FeMnYO4 (P2/m) by r²SCAN → calculated density 4.94 g/cc, E_hull (compound itself excluded from the hull) 31 meV atom⁻¹, energy of cohesion 5.89 eV atom⁻¹
Sc2Mn5 (P1) by r²SCAN → calculated density 5.09 g/cc, E_hull (compound itself excluded from the hull) 23 meV atom⁻¹, energy of cohesion 3.56 eV atom⁻¹, DOS at E_F 0.67 per eV per atom
ZrMo2O6 (P21/c) by r²SCAN → calculated density 6.11 g/cc, E_hull (compound itself excluded from the hull) 28 meV atom⁻¹, energy of cohesion 6.40 eV atom⁻¹, DOS at E_F 0.09 per eV per atom
Ca3TeSe2 (P-3m1) by r²SCAN → calculated density 3.99 g/cc, E_hull (compound itself excluded from the hull) 18 meV atom⁻¹, energy of cohesion 4.44 eV atom⁻¹